## Y₅Ni₂Bi (I4/mcm, No. 140), (110)-oriented surface, terminated by 2 Y over Ni
r²SCAN results
work function φ: 3.01 eV

## Nb2Al (P42/mnm), (110) surface, ending in 2 Al over Nb
r²SCAN results
work function φ: 4.30 eV

## LiBa₂N (P4₂/nmc, No. 137), (001)-oriented surface, terminated by BaN over Ba
r²SCAN+rVV10 results
work function φ: 2.50 eV

## Ba₂Ir₃PdSb₄ (P4̄m2, No. 115), (001)-oriented surface, terminated by Sb over IrPd
r²SCAN results
work function φ: 4.54 eV

## La₃Ni₃Si₇ (Amm2, No. 38), (011)-oriented surface, terminated by a half layer of La over Si, Ni, Si, La, Si and Si
r²SCAN results
work function φ: 3.35 eV

## Mn₃NiIr₄ (Pmmm, No. 47), (001)-oriented surface, terminated by NiIr over MnIr
r²SCAN results
work function φ: 5.03 eV

## TiMoN2 (P4/mmm), (110) surface, ending in TiMoN2 over TiMoN2
r²SCAN results
work function φ: 3.38 eV

## Fe₂CoGa (F4̄3m, No. 216), (111)-oriented surface, terminated by a half layer of Fe over Fe and Co
r²SCAN results
work function φ: 3.95 eV

## HfVGe (P4/nmm), (001) surface, ending in Hf over Ge
r²SCAN results
work function φ: 2.95 eV

## ScZr₅N₄ (C2/m, No. 12), (100)-oriented surface, terminated by Zr₂N over ScZrN₂
r²SCAN results
work function φ: 3.30 eV

## LaIr3 (R-3m), (10-11) surface, ending in La over Ir
r²SCAN results
work function φ: 2.70 eV

## V₈Ru (I4/mmm, No. 139), (110)-oriented surface, terminated by 3 V over 3 V
r²SCAN results
work function φ: 4.91 eV

## gupeiite (triiron silicide), (111)-oriented surface, terminated by a half layer of Fe over Si
r²SCAN results
work function φ: 4.17 eV

## YRhIr (Imma, No. 74), (001)-oriented surface, terminated by 2 Rh over Y
r²SCAN results
work function φ: 4.18 eV

## Sr₃Rh₈B₆ (Fmmm, No. 69), (010)-oriented surface, terminated by 3 B over 6 Rh
r²SCAN results
work function φ: 5.36 eV

## Gd2Co7-type La₂Ni₇, (011̄2)-oriented surface, terminated by LaNi₂ over 2 Ni
r²SCAN results
work function φ: 3.25 eV